We ran r²SCAN on CrGa (P2_1) (cell parameters taken from CrSn) and found that its mean nearest-neighbour distance is 2.709 Å and its mean distance between the gallium site and the 13 closest atoms is 3.115 Å.

We ran HSE06 on Hg3Be5S7Se (P3m1) (+2.4% biaxial strain parallel to (10-10), zero out-of-plane strain) and found that its mean nearest-neighbour distance is 2.238 Å, its minimum first-shell distance around Hg is 2.506 Å and its maximum first-shell bond length around mercury is 2.550 Å.

We ran r2SCAN+D3(BJ) on C12H12N2Te2 (P-1) (+3% uniaxial strain along [001], other dimensions held) and found that its mean nearest-neighbour distance is 1.218 Å, its minimum first-shell distance around N is 1.333 Å and its maximum first-shell bond length around nitrogen is 1.339 Å.

When Ba4Hf3S10 (I4/mmm) ([100], [001] shear strain component = +3.6%) is calculated with r²SCAN, the mean nearest-neighbour distance is 2.673 Å, the minimum first-shell distance around Ba is 3.126 Å and the maximum first-shell bond length around barium is 3.629 Å.

When a nanosheet of gold(I) fluoride (cell parameters taken from TlF) is calculated with PBEsol, the mean nearest-neighbour distance is 2.088 Å, the height difference Δz between the highest and lowest atoms is 3.323 Å and the mean distance between the gold site and the 5 closest atoms is 2.463 Å.

We ran r²SCAN on Fe5CoAl2 (Pbam) (cell parameters taken from Fe5CoGa2) and found that its mean nearest-neighbour distance is 2.536 Å and its mean distance between the aluminum site and the 12 closest atoms is 2.576 Å.

We ran PBEsol on Li2Al (Cmcm) (cell parameters taken from Ti2Al) (remark: doubtful: a control may not isolate what it is meant to, or may not be quite as described) and found that its mean nearest-neighbour distance is 2.753 Å and its mean distance between the lithium site and the 12 closest atoms is 2.858 Å.

When SrC4O4 (I41/amd) (on the lattice of CaC4O4) is calculated with HSE06, the mean nearest-neighbour distance is 1.361 Å and the mean distance between the strontium site and the 4 closest atoms is 2.374 Å.

When Ga2CS (I-42d) is calculated with r²SCAN (remark: doubtful), the mean nearest-neighbour distance is 2.087 Å, the lattice constant c is 9.823 Å and the mean distance between the gallium site and the 2 closest atoms is 1.979 Å.

When NaInHfF6 (P312) (+3% biaxial strain parallel to (10-10), zero out-of-plane strain) is calculated with HSE06, the mean nearest-neighbour distance is 2.132 Å, the minimum first-shell distance around In is 2.847 Å and the maximum first-shell bond length around indium is 2.970 Å.

When Ge4SeTe3 (Cm) (-3.6% biaxial strain parallel to (001), zero out-of-plane strain) is calculated with HSE06, the mean nearest-neighbour distance is 2.708 Å and the minimum first-shell distance around Se is 2.612 Å.

We ran r²SCAN on lanthanum cuprate (Cmce) (+2% biaxial strain parallel to (001), zero out-of-plane strain) and found that its mean nearest-neighbour distance is 2.174 Å, its minimum first-shell distance around O is 1.930 Å and its maximum first-shell bond length around oxygen is 2.795 Å.